Computed values

- polar o-Hf0.5Zr0.5O2 with 3.12% of the cations replaced by Mg and 1.56% of the O sites left vacant as compensation, (111) layer strained biaxially by -1%, random alloy modelled by a single Zr16Hf15MgO63 SQS, no domain walls, long axis as 1 and polarization direction as 3, fluorite taken as the nonpolar reference: DFT (PBEsol) (remark: not checked against measurements) stress-form piezoelectric constant (e33) -1.45 C m⁻², stress-form piezoelectric constant (e31) -1.18 C m⁻², stress-form piezoelectric constant (e32) -1.52 C m⁻², stress-form piezoelectric constant (e15) -0.19 C m⁻², stress-form piezoelectric constant (e24) 0.72 C m⁻²
- o-HfO2 (Pca2₁, polar), (111) layer strained biaxially by -1%, no domain walls, long axis as 1 and polarization direction as 3, fluorite taken as the nonpolar reference: DFT (PBEsol) (remark: not checked against measurements) stress-form piezoelectric constant (e33) -1.47 C m⁻², stress-form piezoelectric constant (e31) -1.32 C m⁻², stress-form piezoelectric constant (e32) -1.41 C m⁻², stress-form piezoelectric constant (e15) -0.17 C m⁻², stress-form piezoelectric constant (e24) 0.70 C m⁻²
- polar o-Hf0.5Zr0.5O2 with 6.25% of the cations replaced by Gd and 1.56% of the O sites left vacant as compensation, (111) layer strained biaxially by +2%, random alloy modelled by a single Hf15Zr15Gd2O63 SQS, no domain walls, long axis as 1 and polarization direction as 3, fluorite taken as the nonpolar reference: r2SCAN meta-GGA (remark: not checked against measurements) stress-form piezoelectric constant (e33) -1.47 C m⁻², stress-form piezoelectric constant (e31) -2.85 C m⁻², stress-form piezoelectric constant (e32) -2.12 C m⁻², stress-form piezoelectric constant (e15) -0.45 C m⁻², stress-form piezoelectric constant (e24) 0.67 C m⁻²
- La,Ga-codoped polar orthorhombic (Pca2_1) ZrO2 with La on 3.12% and Ga on 3.12% of the cation sites and compensating vacancies on 1.56% of the O sites, zero stress, single Zr30LaGaO63 SQS, single domain, axis 1 ∥ long axis, axis 3 ∥ P (fluorite reference): r²SCAN+rVV10 (remark: not checked against measurements) stress-form piezoelectric constant (e33) -1.82 C m⁻², stress-form piezoelectric constant (e31) -1.52 C m⁻², stress-form piezoelectric constant (e32) -2.04 C m⁻², stress-form piezoelectric constant (e15) -0.20 C m⁻², stress-form piezoelectric constant (e24) 0.58 C m⁻²
- Ge-substituted Pca2₁ Hf0.5Zr0.5O2, 6.25% of cation sites, (111) layer strained biaxially by +1%, random alloy modelled by a single Hf15Zr15Ge2O64 SQS, no domain walls, long axis as 1 and polarization direction as 3, fluorite taken as the nonpolar reference: r²SCAN+rVV10 (remark: not checked against measurements) stress-form piezoelectric constant (e33) -1.89 C m⁻², stress-form piezoelectric constant (e31) -2.86 C m⁻², stress-form piezoelectric constant (e32) -1.93 C m⁻², stress-form piezoelectric constant (e15) -0.56 C m⁻², stress-form piezoelectric constant (e24) 0.72 C m⁻²
- wurtzite Al0.67Sc0.33N with Hf on 2.08% of the cation sites and C on 2.08% of the anion sites, 0 GPa, Al31Sc16HfCN47 quasirandom supercell, single configuration, one polar domain: DFT (PBEsol) (remark: not checked against measurements) stress-form piezoelectric constant (e33) 2.97 C m⁻², stress-form piezoelectric constant (e31) -0.79 C m⁻², stress-form piezoelectric constant (e15) -0.22 C m⁻², clamped-film piezoelectric coefficient e31,f -3.07 C m⁻²
- polar o-Hf0.5Zr0.5O2 with 6.25% of the cations replaced by Ga and 1.56% of the O sites left vacant as compensation, (001) layer strained biaxially by +2%, random alloy modelled by a single Hf15Zr15Ga2O63 SQS, no domain walls, long axis as 1 and polarization direction as 3, fluorite taken as the nonpolar reference: DFT-LDA (remark: not checked against measurements) stress-form piezoelectric constant (e33) -1.86 C m⁻², stress-form piezoelectric constant (e31) -2.06 C m⁻², stress-form piezoelectric constant (e32) -1.63 C m⁻², stress-form piezoelectric constant (e15) -0.43 C m⁻², stress-form piezoelectric constant (e24) 0.80 C m⁻²
- wurtzite Al0.67Sc0.33N containing 50 at.% gallium relative to total cations, 0 GPa, Ga24Sc16Al8N48 quasirandom supercell, single configuration, one polar domain: DFT (PBEsol) (remark: not checked against measurements) stress-form piezoelectric constant (e33) 1.88 C m⁻², stress-form piezoelectric constant (e31) -0.60 C m⁻², stress-form piezoelectric constant (e15) -0.26 C m⁻², clamped-film piezoelectric coefficient e31,f -1.65 C m⁻²
- polar o-ZrO2 with 6.25% of the cations replaced by Y and 1.56% of the O sites left vacant as compensation, (001) layer strained biaxially by -3%, random alloy modelled by a single Zr30Y2O63 SQS, no domain walls, long axis as 1 and polarization direction as 3, fluorite taken as the nonpolar reference: r2SCAN meta-GGA (remark: not checked against measurements; functionals disagree widely) stress-form piezoelectric constant (e33) -0.34 C m⁻²
- wurtzite AlN containing 8.33 at.% gadolinium relative to total cations, (0001) thin film under -2% biaxial strain, one quasirandom Al44Gd4N48 supercell, monodomain state: DFT-LDA (remark: not checked against measurements) stress-form piezoelectric constant (e33) 1.35 C m⁻², stress-form piezoelectric constant (e31) -0.77 C m⁻², stress-form piezoelectric constant (e15) -0.55 C m⁻², clamped-film piezoelectric coefficient e31,f -1.23 C m⁻²
- wurtzite GaN with Ca on 4.17% of the cation sites and Hf on 4.17% of the cation sites, stress-free, one quasi-random Ga44Ca2Hf2N48 cell, single domain: r²SCAN+rVV10 (remark: not checked against measurements) stress-form piezoelectric constant (e33) 0.99 C m⁻², stress-form piezoelectric constant (e31) -0.46 C m⁻², stress-form piezoelectric constant (e15) -0.31 C m⁻², clamped-film piezoelectric coefficient e31,f -0.77 C m⁻²
- wurtzite AlN co-doped with Mg (16.7% of cation sites) and Hf (16.7% of cation sites), (0001) thin film under -2% biaxial strain, one quasirandom Al32Mg8Hf8N48 supercell, monodomain state: r2SCAN meta-GGA (remark: not checked against measurements) stress-form piezoelectric constant (e33) 1.69 C m⁻², stress-form piezoelectric constant (e31) -0.72 C m⁻², stress-form piezoelectric constant (e15) -0.43 C m⁻², clamped-film piezoelectric coefficient e31,f -1.43 C m⁻²
- polar orthorhombic (Pca21) Hf0.5Zr0.5O2 with Ba on 6.25% of the cation sites and compensating vacancies on 3.12% of the O sites, stress-free, one quasi-random Hf15Zr15Ba2O62 cell, single domain, axis 1 the long one and 3 along the polarization as counted from fluorite: DFT-LDA (remark: not checked against measurements) stress-form piezoelectric constant (e33) -1.76 C m⁻², stress-form piezoelectric constant (e31) -1.17 C m⁻², stress-form piezoelectric constant (e32) -1.91 C m⁻², stress-form piezoelectric constant (e15) -0.19 C m⁻², stress-form piezoelectric constant (e24) 0.55 C m⁻²
- wurtzite GaN with Mg on 16.7% of the cation sites and Hf on 16.7% of the cation sites, stress-free, one quasi-random Ga32Mg8Hf8N48 cell, single domain: DFT (PBEsol) (remark: not checked against measurements) stress-form piezoelectric constant (e33) 1.60 C m⁻², stress-form piezoelectric constant (e31) -0.50 C m⁻², stress-form piezoelectric constant (e15) -0.27 C m⁻², clamped-film piezoelectric coefficient e31,f -1.23 C m⁻²
- wurtzite GaN co-doped with Zn (12.5% of cation sites) and W (4.17% of cation sites), 0 GPa, Ga40Zn6W2N48 quasirandom supercell, single configuration, one polar domain: DFT (PBEsol) (remark: not checked against measurements) stress-form piezoelectric constant (e33) 0.76 C m⁻², stress-form piezoelectric constant (e31) -0.41 C m⁻², stress-form piezoelectric constant (e15) -0.24 C m⁻², clamped-film piezoelectric coefficient e31,f -0.63 C m⁻²
- wurtzite Al0.75Sc0.25N with Mg on 2.08% of the cation sites and Zr on 2.08% of the cation sites, stress-free, one quasi-random Al34Sc12ZrMgN48 cell, single domain: DFT (PBEsol) (remark: not checked against measurements) stress-form piezoelectric constant (e33) 2.39 C m⁻², stress-form piezoelectric constant (e31) -0.74 C m⁻², stress-form piezoelectric constant (e15) -0.29 C m⁻², clamped-film piezoelectric coefficient e31,f -2.15 C m⁻²